Simulation summary

compound & symmetry & method & remark & bulk elastic modulus [GPa] \\
\hline
AuAgN4Te2 & P-1, triclinic & HSE06+D3(BJ) & - & 9 \\
ordered LaZn0.5Hg2.5Si & Amm2, orthorhombic & DFT-PBEsol & - & 79 \\
ordered ZnSn0.5Si0.5P2 & I-4, tetragonal & MACE-MPA-0 (machine-learned potential) & - & 75 \\
Be2TeS & P2/m & rVV10 & - & 34 \\
Cu2TiSc & Pmma, orthorhombic & SevenNet-l3i5 (machine-learned potential) & doubtful & 112 \\
AlSnY2C & P4/mmm, tetragonal & DFT-HSE06 & - & 94 \\
InGaSe2Te & Cm & rVV10 & - & 32 \\
ordered BCl0.5Br2.5 & Pm, monoclinic & vdW-DF & - & 7 \\